Simulation summary

AuAsO2 in P21/m, +0.8% biaxial strain in the (001) plane | DFT-PBEsol | lowest optical phonon at the zone centre (negative if imaginary): 36.74 cm⁻¹ | mean electronic relative permittivity: 8.079 | long-wavelength refractive index (mean over directions): 2.842
Al2 K1 Rb1 Se4 in #6, cell parameters taken from KRbAl2S4 | HISS+SOC | theoretical smallest direct gap: 4.445 eV
RbTlCu2I4 in I222 | evGW0@r²SCAN | theoretical band gap: 4.15 eV
Ba1 P2 S8 Ti1 in #147, (0001)-plane biaxial strain: +4.5%, cell clamped out of plane | DFT-r2SCAN | theoretical band gap: 0.95 eV
PbZnSnTe3 in Imm2 | MVS | theoretical band gap: 0.00 eV
Pb1 Rb2 S3 Se1 Th1 in #6 | r²SCAN+SOC | electron effective mass: 0.82 electron masses
Co1 Si1 Y1 in #129 | mBEEF | density of states within about 0.2 eV of the Fermi level: 0.411 states/eV per atom | largest spin moment on one atom: 0.017 μB
Cs1 I6 Rb2 Y1 in #146 | PET-MAD-S 1.6+D3(BJ) (machine-learned potential) | lowest optical phonon at the zone centre (negative if imaginary): 25.16 cm⁻¹
Al1 Ga1 O2 in #166 | AM05 | theoretical band gap: 0.00 eV
Co2 La1 Si2 Zr1 in #164, under biaxial strain of -2% in the (0001) plane | DFT-r2SCAN | lattice constant a: 4.065 Å | lattice constant c: 7.264 Å | density: 6.456 g/cm³ | mean distance to the nearest neighbour: 2.545 Å | longest distance from Zr to its first shell of neighbours: 2.792 Å | strain normal to the (0001) plane: 2.007 %
Co4 Ge3 La2 Si1 in #38 | SevenNet-l3i5 (machine-learned potential) | transverse speed of sound in a polycrystal: 2.343 km/s | elastic Debye temperature: 304.4 K
Al2 Ga2 N3 P1 in #156, cell parameters taken from In2Al2N3P | SevenNet-l3i5 (machine-learned potential) | lowest optical phonon at the zone centre (negative if imaginary): 67.69 cm⁻¹
Ni1 Ru2 W1 in #123, uniaxial strain ε = -2% along [001] | MACE-MPA-0 (machine-learned potential) (remark: without LO-TO splitting) | highest zone-center phonon: 211 cm⁻¹
Ge1 Pb5 Sn2 in #160 | DFT-PBEsol | elastic constant C33: 58.46 GPa | elastic constant C44: 11.41 GPa | Poisson's ratio (Hill average): 0.346 | longitudinal speed of sound in a polycrystal: 2.593 km/s | transverse speed of sound in a polycrystal: 1.258 km/s | elastic Debye temperature: 126.1 K
In1 N6 Sc4 Y1 in #164 | DFT (LDA) | formation energy: -1.85 eV per atom
Cd3 Te5 Zn2 in #160 | OFR2 (remark: doubtful: it includes the strain energy of another functional's geometry) | formation energy: -0.46 eV per atom
half-Heusler LaPtBi in #216 | SCAN | volume: 27.2 Å³ per atom
TiPtAuCu in I-4m2 | DFT-r2SCAN | lattice constant a: 3.929 Å | lattice constant c: 7.663 Å | density: 14.14 g/cm³ | mean distance to the nearest neighbour: 2.744 Å
Au1 Nb3 in #223, under biaxial strain of +3% in the (111) plane | DFT-r2SCAN | density of states within about 0.2 eV of the Fermi level: 1.353 states/eV per atom | energy relative to the unstrained cell: 18.83 meV/atom | mean in-plane stress, positive in tension: 5.817 GPa
Au4Ag in I4/mmm | DFT-HSE06 | theoretical band gap: 0.00 eV
Ta3TiW4 in Cmmm | DFT (LDA) | density of states within about 0.2 eV of the Fermi level: 1.020 states/eV per atom
Cu5 Si1 Sn1 in #123 | DFT (LDA) | formation energy: 0.00 eV per atom
C4 Nb1 Ti1 W2 in #25 | HISS | theoretical band gap: 0.00 eV
Si1 Sn1 in #187, 3 GPa | DFT-r2SCAN | lowest optical phonon at the zone centre (negative if imaginary): 45.82 cm⁻¹ | mean lattice thermal conductivity at 300 K: 63.38 W/(m K) | lattice thermal conductivity across the c axis at 300 K: 70.93 W/(m K) | lattice thermal conductivity along the c axis at 300 K: 48.30 W/(m K) | mean lattice thermal conductivity at 300 K with a single isotope of each element: 74.51 W/(m K)
Hg6S2Te3Se in P1 | DFT-r2SCAN | mean distance from Te to its 4 nearest neighbours: 2.829 Å
Al5 Co1 Ta1 in #123 | DFT-r2SCAN | density of states within about 0.2 eV of the Fermi level: 0.441 states/eV per atom
Mg3 Pb1 Se4 in #47 | PET-OMat-S (machine-learned potential) | bulk modulus: 54 GPa
Cu1 Mg1 Y2 in #65 | DFT-r2SCAN | volume: 24.4 Å³ per atom
Ag1 Cu1 Sn1 in #107 | DFT-PBEsol (remark: doubtful) | mean Fermi velocity: 10.50 10⁵ m/s
Cl4 Cs1 H2 Rb1 in #97 | WC | formation energy: -1.48 eV per atom
LiSrP in P63/mmc | N12-SX | theoretical smallest direct gap: 2.109 eV
Bi2 S3 Sb1 Sc6 in #12 | DFT-r2SCAN | volume: 21.7 Å³ per atom